{"compound": "Ca2CdSO6", "space_group": "R-3", "method": "DFT (PBEsol)", "remark": "without LO-TO splitting", "top zone-centre optical mode [cm^-1]": 743}
{"compound": "Sn₃Rh₄Nb₄Sb", "space_group": "#215", "system": "-0.5% (111) biaxial strain", "method": "r2SCAN meta-GGA", "remark": "without LO-TO splitting", "top zone-centre optical mode [cm^-1]": 226}
{"compound": "NiPdF₆", "space_group": "#148", "system": "shear strain of +0.75% between the [0001] and [112̄0] directions", "method": "r2SCAN meta-GGA", "remark": "without LO-TO splitting", "top zone-centre optical mode [cm^-1]": 572}
{"compound": "C40 NbSi2", "space_group": "P6222", "method": "HISS", "remark": "without LO-TO splitting", "top zone-centre optical mode [cm^-1]": 419}
{"compound": "Ba₂AlNbO₆ (barium aluminum niobate)", "space_group": "#225", "method": "DFT (PBEsol)", "remark": "without LO-TO splitting", "top zone-centre optical mode [cm^-1]": 760}
{"compound": "Al₂B₃N₅", "space_group": "#160", "system": "-0.75% (0001) biaxial strain", "method": "DFT (PBEsol)", "remark": "without LO-TO splitting", "top zone-centre optical mode [cm^-1]": 1209}
{"compound": "CuCd₂Ti₆", "space_group": "#69", "system": "+2.25% [010] uniaxial strain", "method": "PET-MAD-S 1.6 (machine-learned potential)", "remark": "without LO-TO splitting", "top zone-centre optical mode [cm^-1]": 269}
{"compound": "MgSrNF", "space_group": "R3m", "method": "PET-MAD-S 1.6 (machine-learned potential)", "remark": "without LO-TO splitting", "top zone-centre optical mode [cm^-1]": 453}